Calculated properties

formula & case & theory & remark & result \\
\hline
CuI_ads on copper (111) & - & rev-vdW-DF2 & - & shortest Cu_ads–Cu_surf distance 2.36 angstrom; closest I(ads)–Cu(surf) contact 2.74 angstrom; Cu–I bond length in the adsorbate 2.59 angstrom \\
Cu(acac)2 adsorbed on Al-terminated θ-CuAl2(001) precovered with 3.8 CH3 per nm² & 1.83 nm² cell, acac: acetylacetonate & rev-vdW-DF2 & the surface itself rearranges; it may split as it lands; the search may have missed a lower arrangement of the layer & shortest Cu_ads–Cu_surf distance 2.41 angstrom; closest Cu(ads)–Al(surf) contact 2.48 angstrom; closest C(ads)–Al(surf) contact 2.11 angstrom; closest O(ads)–Al(surf) contact 1.83 angstrom; longest C-C bond length in the adsorbate 1.52 angstrom; longest C-O bond length in the adsorbate 1.52 angstrom \\